Computed values

| Compound | System | Method | Remark | Result |
|---|---|---|---|---|
| amorphous InGaZnO_x (In/Ga/Zn molar ratio 5/1/6) | Zn atom (bonded to 4 O; to 5 O without the defect; 2.36 Å from the defect) at an O vacancy holding one H (charge +1; as H on metal; the missing O was bonded to 1 In and 3 Zn; nearest metals Zn at 1.8 Å, In at 2.1 Å, Zn at 2.4 Å, Zn at 2.4 Å and In at 3.6 Å) | DFT (r2SCAN) | such values missed their lab check; a learned potential made the glass | ⁶⁷Zn C_Q 26.7 MHz; quadrupole asymmetry parameter η 0.78 |
| lutetium-doped wurtzite AlN (33.3% of cation sites) | (0001) film at +1% biaxial strain, one quasi-random Al32Lu16N48 cell | DFT (LDA) | not checked against measurements | static dielectric constant perpendicular to c at fixed strain 9.76; c-axis static dielectric constant, strain-clamped 13.35 |
| W(110) (clean surface) | reaction Ru(tmm)(CO)3 → Ru(CO)3* + tmm* (Ru(tmm)(CO)3 = tricarbonyl(trimethylenemethane)ruthenium), 1.13 nm² cell | rev-vdW-DF2//r2SCAN+rVV10 | r2SCAN+rVV10 missed its lab check on barriers; a higher saddle may lie on the way; the adsorbed molecule has a nearly broken bond | activation barrier relative to the adsorbed state 0.99 eV |
| free-standing (101) slab of polar orthorhombic (Pca21) Hf0.5Zr0.5O2 with 8 cation layers | polar axis c, Hf and Zr in alternate planes, 1×2 cell, with 1 × (F⁻ added on the positive face and O replaced by F on the negative face) per 74 Å² cell | LDA on r2SCAN+rVV10 geometries | not checked against measurements; includes the effect of the field from its faces' net charge | slab excess energy over the bulk crystal and isolated HF and H2O at 0 K, divided by the combined area of both faces 1.551 J/m²; energy above the monoclinic bulk (space group P21/c), with HF and H2O referenced to the free molecules at 0 K 488.8 meV per cation; surface charge-pair formation energy E_f with respect to the clean film (per pair, HF in, H2O out, favorable if negative) -4.634 eV |
| the transition state in the aqueous cleavage of the Ge-H bond of GeH(GeH3)(OH)-H (a cluster model of germanium) by HF2⁻ | 3 further explicit waters, etchant at 1 mol/L, direct path with no adduct; at this point: Ge-F forms, Ge-H breaks and H transfer | ωB97M-V/SMD//B3LYP-D4 | - | Wiberg index of the scissile Ge–H bond to the leaving group 0.34; IAO partial charge of the central Ge 0.94 e; net atomic charge of the leaving H from IAO population analysis -0.28 e; Wiberg index for the partially formed Ge-F bond 0.39 |
| periodic (101) heterostructure of rutile-structured TiO2 and SiO2 | 1 and 1 cation planes in turn, stress-free, space group P21, the ideal rutile cell's axes, single domain at 0 K and fixed strain | DFT (LDA) | the same calculation in r2SCAN+rVV10 missed its lab check; the cell is polar, so this may be a frozen ferroelectric's response; undoped rutile TiO2 comes out much too soft | out-of-plane εr between E = ±1 MV/cm 34.8; induced polarization perpendicular to the layers at E = 1 MV/cm 2.99 μC/cm2; energy-storage density W at E = 1 MV/cm (E ⊥ layers) 1.50 J/cm³ |
| gaseous CuMe2 | name: dimethylcopper | ωB97M-V//ωB97X-D3(BJ) | - | Cu 3d AO contribution to the excess-electron MO (optimized anion) 61 %; Cu 4s AO contribution to the excess-electron MO (optimized anion) 25 %; C 2p AO contribution to the excess-electron MO (optimized anion) 13 %; RMS radius of the excess-electron orbital in the relaxed anion 1.3 Å |
| the reaction Si(CH3)(N(C(CH3)(NCH3))(CH3))* → Me-amd* + SiCH3* on Cu(111) | Me-amd: N,N'-dimethylacetamidinate | RPBE//rev-vdW-DF2 | - | activation energy from the adsorbed reactant 0.53 eV |
| Si(100)-(2×1), with one H on each dimer atom | reaction Hacac → acac* + H* (by O-H scission, opening one of the surface's Si-Si bonds; Hacac = acetylacetone (enol)), 1.18 nm² cell, gas at 10 Pa | transition-state theory on rev-vdW-DF2//r2SCAN+rVV10 | this method missed its lab check on sticking probabilities; the product can fall back, so it assumes a further step that takes 1 s; the saddle may be that of another motion; with estimated vibrations | log10 of the net rate per site in s⁻¹ at 150 °C, ignoring competing reactions -12.3; log10 of the net rate per site in s⁻¹ at 250 °C, ignoring competing reactions -10.1; log10 of the net rate per site in s⁻¹ at 350 °C, ignoring competing reactions -9.9; log10 of the net rate per site in s⁻¹ at 450 °C, ignoring competing reactions -10.4 |
| TiO2:Mg (rutile, 1 Mg_Ti + 1 V_O in 8 f.u.) | lowest arrangement found, (110) film at -2% biaxial strain, space group Cm, the ideal rutile cell's axes a ≤ b | DFT-PBEsol | not checked against measurements; for one orientation of the dopants; undoped rutile TiO2 comes out much too soft; includes local shifts around the defects | average polar displacement of Ti along a 0.012 Å; mean polar displacement Δ_Ti along b 0.012 Å; average Ti polar off-centering along c 0.093 Å |
| vitreous SiO2 | reaction Si-O + NH3 → Si-NH2 + H-O of one molecule with one Si-O bond, at one 1.61 Å bond picked as typical, with the attacked Si bonded to 4 O, and the leaving O to 2 Si at an angle of 158° to the bond, at the transition state | r2SCAN+rVV10 | a learned potential made the glass | wavenumber of the imaginary mode with the remaining glass immobilised 511 1/cm; d(Si–O) between the attacked and leaving atoms 2.43 Å; distance from the molecule-derived N to the attacked Si site 1.82 Å; interatomic distance between the reacting molecule's N and the migrating H 1.16 Å; O···H distance (leaving atom to transferred atom) 1.33 Å |
| amorphous HfSiO4 | reaction Hf-O + H2O → Hf-OH + H-O of one molecule with one Hf-O bond, at one 2.01 Å bond picked for a low transition state, with the attacked Hf bonded to 6 O, and the leaving O to 1 Si and 1 Hf at an angle of 103° to the bond | r2SCAN+rVV10 | not checked against measurements; a learned potential made the glass; other bonds change too; the search is unsure in glasses with a metal | energy of the pre-reaction complex relative to the gas-phase molecule and the bare glass -0.84 eV |
| beta-Si3N4 | substitutional Sn on the Si site, net spin 1 μB at charge -1 and 0 μB at charge -2 | HSE06 + one-dimensional multiphonon theory | one charge is never the lowest (negative U); it has rearranged away from the named sites; one vibration describes it poorly; depends on where the coupling is taken; such values missed their lab check badly, and real capture can be far faster | direct multiphonon electron capture cross-section at 300 K, charge state -1 8.5e-18 cm²; direct multiphonon electron capture cross-section at 150 K, charge state -1 9.4e-19 cm²; direct multiphonon electron capture cross-section at 450 K, charge state -1 2.3e-17 cm²; electron trapping coefficient at 300 K via direct multiphonon emission, trap charge state -1 prior to capture 1.2e-10 cm³/s; thermal activation energy of σn near 300 K, electron capture at q = -1 0.07 eV |
| amorphous InGaZnO4 of low density (4.75 g/cm³) | O atom (bonded to 2 In and 1 Zn; 3.13 Å from the defect) at an O vacancy (charge +2; the missing O was bonded to 2 In and 1 Ga; nearest metals In at 1.9 Å, In at 2.5 Å, Ga at 2.7 Å, Ga at 3.4 Å and In at 3.8 Å) | HSE06 on r2SCAN geometries | such values missed their lab check; a learned potential made the glass; the sign means little, as η is near 1 | ¹⁷O quadrupole coupling constant (C_Q) 5.03 MHz |
| polar orthorhombic HfO2 (space group 29) with cation-site Ba at 6.25% and compensating O vacancies on 3.12% of the O sublattice | stress-free, one quasi-random Hf30Ba2O62 cell, single domain, axis 1 the long one and 3 along the polarization as counted from fluorite | hybrid DFT (HSE06) | not checked against measurements | elastic stiffness C44 90 GPa; elastic stiffness C55 72 GPa; elastic stiffness C66 102 GPa |
| W(CO)6 on the Ge(100)-(2×1):Cl surface, one Cl on every dimer atom | coverage 0.78 per nm², intact | r2SCAN+rVV10 | - | d_min(W_ads···Cl_surf), nonbonded 4.09 Å; largest-magnitude change in W-C bond length on adsorption (signed) -0.012 Å |